With DFT-PBEsol, we obtain for K2Na2MgZn3P4 (Fmm2) a transverse speed of sound in a polycrystal of 2.617 km/s and an elastic Debye temperature of 312.2 K.

Calculations on monoclinic ZnCd$_{5}$TeS$_{3}$Se$_{2}$ (Cm, No. 8) with PET-OMat-S (machine-learned potential) yield a transverse speed of sound in a polycrystal of 1.756 km/s and an elastic Debye temperature of 194.0 K.

With DFT-PBEsol, we obtain for orthorhombic InTl$_{4}$P$_{3}$S$_{3}$ (Pmm2, No. 25) a transverse speed of sound in a polycrystal of 1.303 km/s and an elastic Debye temperature of 144.4 K.

Calculations on orthorhombic Hf-Cu-Ag compound Hf$_{3}$Cu$_{2}$Ag (Cmm2, No. 35) with PET-MAD-S 1.6 (machine-learned potential) yield a transverse speed of sound in a polycrystal of 2.026 km/s and an elastic Debye temperature of 259.6 K.

With PET-OMAD-S (machine-learned potential), we obtain for trigonal iron titanium silicide (Fe$_{3}$Ti$_{2}$Si) (P$\bar{3}$m1, No. 164) a transverse speed of sound in a polycrystal of 4.126 km/s and an elastic Debye temperature of 604.0 K.

Calculations on tetragonal Nb-Cu-Ag compound Nb$_{8}$CuAg$_{3}$ (I4mm, No. 107) with PET-OMAD-S (machine-learned potential) yield a transverse speed of sound in a polycrystal of 2.006 km/s and an elastic Debye temperature of 262.9 K.

Calculations on tetragonal ordered GaP$_{0.8}$As$_{0.2}$ (I$\bar{4}$m2, No. 119) with DFT-PBEsol yield a transverse speed of sound in a polycrystal of 3.397 km/s and an elastic Debye temperature of 409.2 K.

Calculations on Cr2MoSi (Ama2) with MACE-MPA-0 (machine-learned potential) yield a transverse speed of sound in a polycrystal of 3.974 km/s and an elastic Debye temperature of 567.2 K.

Calculations on orthorhombic ordered BeCdSe$_{0.5}$Te$_{1.5}$ (Fmm2, No. 42) with optPBE-vdW yield a transverse speed of sound in a polycrystal of 2.008 km/s and an elastic Debye temperature of 220.7 K.

With DFT-HSE06, we obtain for Mg2SnGeN4 (Pmn21) a transverse speed of sound in a polycrystal of 4.057 km/s and an elastic Debye temperature of 577.0 K.

Calculations on tetragonal CuLi$_{2}$SbS$_{4}$ (I$\bar{4}$, No. 82) with SevenNet-l3i5 (machine-learned potential) yield a transverse speed of sound in a polycrystal of 2.124 km/s and an elastic Debye temperature of 254.7 K.

Calculations on Ga2Si2O7 (C2/m) with DFT-PBEsol yield a transverse speed of sound in a polycrystal of 3.690 km/s and an elastic Debye temperature of 565.8 K.